Simulation summary

rev-vdW-DF2 run on parallel bilayer of CdI2-type CaCl2 midway between AbC AbC and AbC BcA stacking, anion positions in capital letters, lowest atomic plane first (remark: not checked against measurements) finished: stacking energy relative to AbC AbC = 9.60 meV per unit cell, interlayer spacing d (between the facing atomic planes) = 3.095 Å
r2SCAN on r2SCAN+rVV10 geometries run on amorphous SiO2 of ordinary density, built by bond switching, reaction Si-O + H2 → Si-H + H-O of one molecule with one Si-O bond, at one 1.64 Å bond picked for a low transition state, with the attacked Si bonded to 4 O, and the leaving O to 2 Si at an angle of 129° to the bond (remark: the same calculation in r2SCAN+rVV10 missed its lab check on reaction energies; the glass is a bond-switching model) finished: E(product) − E(empty glass) − E(free molecule) = 1.26 eV
PBEsol on r2SCAN geometries run on titanium disilicide (Fddd), vanadium at an interstitial site (remark: not checked against measurements) finished: heat of solution of V from bulk vanadium = 2.74 eV
r2SCAN-D4//ωB97X-D3(BJ) run on pre-reaction complex of the gas-phase ligand exchange TiHCl3 + AlH3 → TiH2Cl2 + AlH2Cl, total electron spin 0 (remark: not checked against measurements) finished: relative enthalpy ΔH at 298 K (isolated reactants taken as zero) = -135.7 kJ mol⁻¹
HISS run on β-Si3N4 (P63/m), B on Si's site next to C on N's site, on the N site with 3 Si neighbours at a mean 1.73 Å, net spin 0 μB at charge +2 and 1 μB at charge +1 (remark: such values missed their lab check) finished: classical (Franck-Condon) emission energy for radiative electron capture at charge +2 = 3.85 eV, vertical absorption energy for exciting a valence band electron to the defect at charge +2 = 2.78 eV
r2SCAN ΔSCF on r2SCAN+rVV10 geometries run on adsorbate-free Cu(111), C atom (bonded to 3 H and C; C-C 1.51 Å; one of 6 alike) of intact adsorbed Ti(OiPr)4, coverage 0.67 × 10¹⁴ cm⁻² (remark: not checked against measurements) finished: initial-state part of the C 1s shift (relative to C bonded to 3 H and C in gaseous Ti(OiPr)4, after adding the adsorbate-free surface's work function) = 1.54 eV
PBE0-D3(BJ) on r2SCAN+rVV10 geometries run on OSG (SiCOH) with one methyl group per Si atom (modeled as Si22C22O33H66), reaction Si-O + CH3OH → Si-OCH3 + H-O of one molecule with one Si-O bond, scission of a representative 1.63 Å bond, with 3 O and 1 C around the attacked silicon and 2 Si subtending 130° at the leaving oxygen (remark: barely checked against measurements; the glass is a bond-switching model; probably about 0.2 eV too low, to judge by coupled cluster on molecules) finished: transition-state energy relative to the gas-phase molecule and pristine glass = 1.54 eV, activation energy relative to the molecule's lowest-energy state next to the bond = 1.94 eV
r²SCAN run on amorphous indium gallium zinc oxide with an atomic ratio of In:Ga:Zn = 1:4:1, Ga atom (bonded to 4 O; 2.77 Å from the defect) at an O vacancy holding two H (charge +2; as one H on metal and a hydroxyl; the missing O was bonded to 1 In, 1 Ga and 1 Zn; nearest metals Ga at 2.1 Å, Zn at 2.2 Å, In at 2.7 Å, Ga at 2.8 Å and Zn at 3.1 Å) (remark: not checked against measurements; a learned potential made the glass; without the cell's charged background, about 0.2 eV higher per unit of positive charge; with the core hole its sign may differ) finished: initial-state Ga 1s core-level binding energy shift relative to the Ga average in the defect-free film = 0.25 eV, initial-state Ga 1s core-level binding energy shift relative to the same atom in the defect-free structure = 0.35 eV